When the gas-phase oxidative addition Ir(Me-amd)(CO)2 + H2 → IrH2(Me-amd)(CO)2 (Me-amd: N,N'-dimethylacetamidinate) is calculated with ωB97M-V//ωB97X-D3(BJ) (remark: this method missed its lab check on transition metals' reaction enthalpies), the reaction Gibbs energy Δ_rG at 100 °C and 1 bar is 15.2 kJ/mol.